First-principles data

| formula | case | functional | remark | vacuum level offset between the modified and unmodified surfaces (modified minus unmodified), referenced to the bulk-like region of the slab [eV] |
|---|---|---|---|---|
| wurtzite ZnO(0001) hydroxylated with 5.6 bridging OH per nm², after substitution of 0.9 OH per nm² by Br | 1.08 nm² slab cell | RPBE//r²SCAN+rVV10 | a rebuilt layer, which a real surface needn't reach; the polar slab has an unscreened field | 0.77 |
| Si(100)-(2×1) passivated with one H per dimer atom, in which 0.8 H/nm² have been swapped for Br | 1.18 nm² slab cell | RPBE//r²SCAN+rVV10 | r2SCAN+rVV10 missed its lab check on level shifts | 0.19 |